First-principles data

Formula, Space group, Case, Method, Remark, Result
fcc gold, -, "Mg–vacancy pair moving on the Au sublattice, path: the lowest for long-range travel", r²SCAN, a rival form or path lies close; the same calculation in PBEsol missed its lab check, migration volume (positive if pressure raises the barrier) 3.3 Å³; slope of the migration barrier with tensile biaxial strain in the (111) plane (minimum over orientations) -22 meV/%; slope of the migration barrier with tensile biaxial strain in the (111) plane (maximum over orientations) -12 meV/%; slope of the migration barrier with tensile strain under uniaxial stress along [100] (minimum over orientations) -48 meV/%; slope of the migration barrier with tensile strain under uniaxial stress along [100] (maximum over orientations) 23 meV/%
cubic scandia, Ia-3, "interstitial P (P_i) diffusion, path: the lowest for long-range travel, charge -1", r²SCAN, a rival form or path lies close; not checked against measurements, migration volume (positive if pressure raises the barrier) 2.3 Å³; slope of the migration barrier with tensile biaxial strain in the (001) plane (minimum over orientations) -82 meV/%; slope of the migration barrier with tensile biaxial strain in the (001) plane (maximum over orientations) 73 meV/%; slope of the migration barrier with tensile strain under uniaxial stress along [110] (minimum over orientations) -136 meV/%; slope of the migration barrier with tensile strain under uniaxial stress along [110] (maximum over orientations) 73 meV/%
wurtzite beryllia, -, "interstitial Ge (Ge_i) diffusion, path: the lowest for long-range travel within one plane, charge 0", r²SCAN, a rival form or path lies close; not checked against measurements, migration volume (positive if pressure raises the barrier) 3.5 Å³; slope of the migration barrier with tensile biaxial strain in the (001) plane -305 meV/%; slope of the migration barrier with tensile strain under uniaxial stress along [100] (minimum over orientations) -139 meV/%; slope of the migration barrier with tensile strain under uniaxial stress along [100] (maximum over orientations) -103 meV/%
rutile GeO2, P42/mnm, "Ta migration by the interstitial mechanism, path: the lowest for long-range travel along one line, charge +3", HSE, a rival form or path lies close; not checked against measurements, migration volume (positive if pressure raises the barrier) -3.2 Å³; slope of the migration barrier with tensile biaxial strain in the (001) plane 38 meV/%; slope of the migration barrier with tensile strain under uniaxial stress along [100] (minimum over orientations) -51 meV/%; slope of the migration barrier with tensile strain under uniaxial stress along [100] (maximum over orientations) 72 meV/%
zinc-blende ZnS, F-43m, "Mg migration by the vacancy mechanism, path: the lowest for long-range travel, on Zn's site, paired with a vacancy of Zn, charge -2", GGA-PBEsol, a rival form or path lies close; not checked against measurements, migration volume (positive if pressure raises the barrier) -2.9 Å³; slope of the migration barrier with tensile biaxial strain in the (001) plane (minimum over orientations) -29 meV/%; slope of the migration barrier with tensile biaxial strain in the (001) plane (maximum over orientations) 92 meV/%; slope of the migration barrier with tensile strain under uniaxial stress along [110] (minimum over orientations) -16 meV/%; slope of the migration barrier with tensile strain under uniaxial stress along [110] (maximum over orientations) 68 meV/%
niobium metal (Nb), Im-3m, "Pd–vacancy pair moving on the Nb sublattice, path: the lowest for long-range travel", GGA-PBEsol, an unconfirmed saddle; this method missed its lab check, migration volume (positive if pressure raises the barrier) 1.0 Å³
carbon (C), Fd-3m, "In–vacancy pair moving on the C sublattice, path: the lowest for long-range travel, charge -2", HSE, depends on the cell's size; the same calculation in r2SCAN missed its lab check, migration volume (positive if pressure raises the barrier) 5.9 Å³; slope of the migration barrier with tensile biaxial strain in the (001) plane (minimum over orientations) -523 meV/%; slope of the migration barrier with tensile biaxial strain in the (001) plane (maximum over orientations) 126 meV/%; slope of the migration barrier with tensile strain under uniaxial stress along [110] (minimum over orientations) -259 meV/%; slope of the migration barrier with tensile strain under uniaxial stress along [110] (maximum over orientations) 308 meV/%
zinc-blende GaP, F-43m, "Ge migration by the interstitial mechanism, path: the lowest for long-range travel, charge 0", r²SCAN, a rival form or path lies close; not checked against measurements, migration volume (positive if pressure raises the barrier) 0.4 Å³; slope of the migration barrier with tensile biaxial strain in the (001) plane (minimum over orientations) -36 meV/%; slope of the migration barrier with tensile biaxial strain in the (001) plane (maximum over orientations) 62 meV/%; slope of the migration barrier with tensile strain under uniaxial stress along [110] (minimum over orientations) -91 meV/%; slope of the migration barrier with tensile strain under uniaxial stress along [110] (maximum over orientations) 55 meV/%
monoclinic ZrO2, P21/c, "Mn migration by the interstitial mechanism, path: the lowest for long-range travel along one line, charge +2", r²SCAN, a change of spin could lower the barrier; a rival form or path lies close; not checked against measurements, migration volume (positive if pressure raises the barrier) 5.0 Å³
CuAu-type In0.5Ga0.5As, -, "interstitial Au (Au_i) diffusion, an ordered alloy, path: the lowest for long-range travel within one plane, charge +1", GGA-PBEsol, a rival form or path lies close; not checked against measurements, migration volume (positive if pressure raises the barrier) -6.4 Å³; slope of the migration barrier with tensile biaxial strain in the (001) plane 51 meV/%; slope of the migration barrier with tensile strain under uniaxial stress along [100] of the tetragonal cell (minimum over orientations) -20 meV/%; slope of the migration barrier with tensile strain under uniaxial stress along [100] of the tetragonal cell (maximum over orientations) 67 meV/%
zinc blende gallium(III) arsenide, -, "Sc–vacancy pair moving on the Ga sublattice, path: the lowest for long-range travel, charge -3", GGA-PBEsol, a rival form or path lies close; the same calculation in r2SCAN missed its lab check, migration volume (positive if pressure raises the barrier) -1.1 Å³; slope of the migration barrier with tensile biaxial strain in the (001) plane (minimum over orientations) -32 meV/%; slope of the migration barrier with tensile biaxial strain in the (001) plane (maximum over orientations) 62 meV/%; slope of the migration barrier with tensile strain under uniaxial stress along [110] (minimum over orientations) -25 meV/%; slope of the migration barrier with tensile strain under uniaxial stress along [110] (maximum over orientations) 65 meV/%
cubic yttria, Ia-3, "interstitial Ag (Ag_i) diffusion, path: the lowest for long-range travel, charge +1", r²SCAN, a rival form or path lies close; not checked against measurements, migration volume (positive if pressure raises the barrier) 1.6 Å³; slope of the migration barrier with tensile biaxial strain in the (001) plane (minimum over orientations) -54 meV/%; slope of the migration barrier with tensile biaxial strain in the (001) plane (maximum over orientations) 22 meV/%; slope of the migration barrier with tensile strain under uniaxial stress along [110] (minimum over orientations) -73 meV/%; slope of the migration barrier with tensile strain under uniaxial stress along [110] (maximum over orientations) 53 meV/%
tungsten (W), Im-3m, "Nb–vacancy pair moving on the W sublattice, path: the lowest for long-range travel", RPBE, the same calculation in PBEsol missed its lab check, migration volume (positive if pressure raises the barrier) 0.8 Å³; slope of the migration barrier with tensile biaxial strain in the (110) plane (minimum over orientations) -71 meV/%; slope of the migration barrier with tensile biaxial strain in the (110) plane (maximum over orientations) 42 meV/%; slope of the migration barrier with tensile strain under uniaxial stress along [100] (minimum over orientations) -8 meV/%; slope of the migration barrier with tensile strain under uniaxial stress along [100] (maximum over orientations) -4 meV/%